{"compound": "Ti4InGeC2", "space_group": "P-6m2", "method": "r²SCAN", "Ge NQCC (absolute value) [MHz]": 105, "highest Ge NQR frequency [MHz]": 17.5, "V_zz(C) [×10²¹ V/m²]": 0.18, "η of the EFG at C": 0.00}
{"compound": "Sr2CuTiS5", "space_group": "Cmc2_1", "method": "r²SCAN", "Ti NQCC (absolute value) [MHz]": 23.2, "highest Ti NQR frequency [MHz]": 4.93}
{"compound": "Cr2VS4", "space_group": "C2/m", "method": "r²SCAN", "V NQCC (absolute value) [MHz]": 1.62, "highest V NQR frequency [MHz]": 0.312}
{"compound": "ZnNi2O3(O2)", "space_group": "Pmmn", "method": "r2SCAN+U+rVV10", "Ni NQCC (absolute value) [MHz]": 14.8, "highest Ni NQR frequency [MHz]": 7.55}
{"compound": "RbNbOI4", "space_group": "C2", "method": "r2SCAN+rVV10", "Nb NQCC (absolute value) [MHz]": 90.0, "highest Nb NQR frequency [MHz]": 14.9, "V_zz(O) [×10²¹ V/m²]": -1.99, "η of the EFG at O": 0.22, "O NQCC (absolute value) [MHz]": 1.23, "highest O NQR frequency [MHz]": 0.366}
{"compound": "Pd5ZnAl2", "space_group": "Pbam", "method": "r²SCAN", "Al NQCC (absolute value) [MHz]": 2.95, "highest Al NQR frequency [MHz]": 0.884}
{"compound": "C9H10BrNO4S", "space_group": "P-1", "method": "r2SCAN+rVV10", "S NQCC (absolute value) [MHz]": 5.85, "highest S NQR frequency [MHz]": 2.93, "V_zz(Br) [×10²¹ V/m²]": 73.2, "η of the EFG at Br": 0.09, "Br NQCC (absolute value) [MHz]": 546, "highest Br NQR frequency [MHz]": 274}
{"compound": "Zr3Zn2O", "space_group": "P4132", "method": "r²SCAN", "Zn NQCC (absolute value) [MHz]": 11.6, "highest Zn NQR frequency [MHz]": 3.49, "V_zz(O) [×10²¹ V/m²]": 0.87, "η of the EFG at O": 0.00, "O NQCC (absolute value) [MHz]": 0.539, "highest O NQR frequency [MHz]": 0.162}
{"compound": "C5H6BrClN4", "space_group": "C2/c", "method": "r2SCAN+rVV10", "Cl NQCC (absolute value) [MHz]": 68.5, "highest Cl NQR frequency [MHz]": 34.4}
{"compound": "Sr2Pd3CuAs4", "space_group": "P-4m2", "method": "r²SCAN", "Cu NQCC (absolute value) [MHz]": 2.80, "highest Cu NQR frequency [MHz]": 1.40}
{"compound": "SrCaGaSi", "space_group": "Amm2", "method": "r²SCAN", "Ca NQCC (absolute value) [MHz]": 1.20, "highest Ca NQR frequency [MHz]": 0.258, "V_zz(Ga) [×10²¹ V/m²]": -3.32, "η of the EFG at Ga": 0.78, "Ga NQCC (absolute value) [MHz]": 13.7, "highest Ga NQR frequency [MHz]": 7.52}
{"compound": "KSrMnCl6", "space_group": "C2/c", "method": "r2SCAN+U+rVV10", "Sr NQCC (absolute value) [MHz]": 38.2, "highest Sr NQR frequency [MHz]": 6.37, "V_zz(Mn) [×10²¹ V/m²]": -5.25, "η of the EFG at Mn": 0.05, "Mn NQCC (absolute value) [MHz]": 41.9, "highest Mn NQR frequency [MHz]": 12.6}
{"compound": "GaAsO4·H2O", "space_group": "C2/c", "method": "r²SCAN", "H NQCC (absolute value) [MHz]": 0.167, "highest H NQR frequency [MHz]": 0.128, "V_zz(As) [×10²¹ V/m²]": -2.62, "η of the EFG at As": 0.33, "As NQCC (absolute value) [MHz]": 19.7, "highest As NQR frequency [MHz]": 10.0}
{"compound": "CoAsS", "space_group": "P2_13", "method": "r²SCAN", "As NQCC (absolute value) [MHz]": 193, "highest As NQR frequency [MHz]": 96.6, "V_zz(S) [×10²¹ V/m²]": 6.61, "η of the EFG at S": 0.00, "S NQCC (absolute value) [MHz]": 11.1, "highest S NQR frequency [MHz]": 5.55}
{"compound": "Y5Ni2Pd", "space_group": "I4/mcm", "method": "r²SCAN", "Pd NQCC (absolute value) [MHz]": 51.4, "highest Pd NQR frequency [MHz]": 15.4}
{"compound": "CaLaRh2Al", "space_group": "Imm2", "method": "r²SCAN", "Al NQCC (absolute value) [MHz]": 13.9, "highest Al NQR frequency [MHz]": 4.05}
{"compound": "CaMnCuGe2", "space_group": "I-4m2", "method": "r²SCAN", "Mn NQCC (absolute value) [MHz]": 5.68, "highest Mn NQR frequency [MHz]": 1.70, "V_zz(Cu) [×10²¹ V/m²]": 0.32, "η of the EFG at Cu": 0.00, "Cu NQCC (absolute value) [MHz]": 1.71, "highest Cu NQR frequency [MHz]": 0.855}
{"compound": "Cs2Zn3RhF12", "space_group": "R-3m", "method": "r²SCAN", "Zn NQCC (absolute value) [MHz]": 22.8, "highest Zn NQR frequency [MHz]": 6.81, "V_zz(Rh) [×10²¹ V/m²]": -22.3, "η of the EFG at Rh": 0.29}
{"compound": "Rb2NaYbF6", "space_group": "R-3", "method": "r²SCAN", "Na NQCC (absolute value) [MHz]": 0.056, "highest Na NQR frequency [MHz]": 0.028, "V_zz(F) [×10²¹ V/m²]": 1.18, "η of the EFG at F": 0.25}
{"compound": "Rb2La2CeS6", "space_group": "C2/m", "method": "r2SCAN+rVV10", "La NQCC (absolute value) [MHz]": 41.0, "highest La NQR frequency [MHz]": 8.78, "V_zz(Ce) [×10²¹ V/m²]": 7.38, "η of the EFG at Ce": 0.19}
{"compound": "Sr2Ni2Sn2N", "space_group": "C2/m", "method": "r²SCAN", "Ni NQCC (absolute value) [MHz]": 8.43, "highest Ni NQR frequency [MHz]": 4.69, "V_zz(Sn) [×10²¹ V/m²]": 13.5, "η of the EFG at Sn": 0.06, "V_zz(N) [×10²¹ V/m²]": -1.71, "η of the EFG at N": 0.12}
{"compound": "K2Pt(CN)4Br2", "space_group": "P2_1/c", "method": "r²SCAN", "Br NQCC (absolute value) [MHz]": 515, "highest Br NQR frequency [MHz]": 258}
{"compound": "Rb2Ni3InF12", "space_group": "R-3m", "method": "r2SCAN+U", "Ni NQCC (absolute value) [MHz]": 7.95, "highest Ni NQR frequency [MHz]": 4.00, "V_zz(In) [×10²¹ V/m²]": 4.90, "η of the EFG at In": 0.00, "In NQCC (absolute value) [MHz]": 91.5, "highest In NQR frequency [MHz]": 15.2}
{"compound": "CaLaNi6Pd2B2", "space_group": "P6/mmm", "method": "r²SCAN", "La NQCC (absolute value) [MHz]": 127, "highest La NQR frequency [MHz]": 27.2, "V_zz(Ni) [×10²¹ V/m²]": 3.11, "η of the EFG at Ni": 0.99, "Ni NQCC (absolute value) [MHz]": 12.2, "highest Ni NQR frequency [MHz]": 7.02}